Computed values

When Ti2VAuN (titanium vanadium gold nitride) (P4/mmm, #123) is calculated with r2SCAN, the interband imaginary permittivity ε″ at 0.5 eV is 41, the interband imaginary permittivity ε″ at 0.75 eV is 23, the interband imaginary permittivity ε″ at 1 eV is 19, the interband imaginary permittivity ε″ at 1.25 eV is 24, the interband imaginary permittivity ε″ at 1.5 eV is 29 and the interband imaginary permittivity ε″ at 2 eV is 26.
We ran r²SCAN+rVV10 on Cs2RbHg2Br7 (cesium rubidium mercury bromide) (I4/mmm, #139) and found that its electric field gradient Vzz at Cs is -1.57 ×10²¹ V/m², its EFG asymmetry parameter η at the Cs site is 0.00, its abs(CQ) for Cs is 0.130 MHz, its highest-frequency Cs NQR line is 0.028 MHz, its electric field gradient Vzz at Rb is 0.50 ×10²¹ V/m² and its EFG asymmetry parameter η at the Rb site is 0.00.
We ran r2SCAN on MgZrCdTl intermetallic (Pmmm, #47) and found that its bulk resistivity times mean free path along the axis where the product is largest is 20.5 ×10⁻¹⁶ Ω m².
When neodymium oxide bromide (P4/nmm, #129) is calculated with r2SCAN, the Pugh ratio (K/G) is 1.30, the longitudinal sound velocity is 3.19 km/s, the S-wave velocity VS is 1.96 km/s, the Debye-averaged speed of sound is 2.17 km/s, the Debye temperature θD is 230 K and the theoretical minimum κL is 0.50 W/(m K).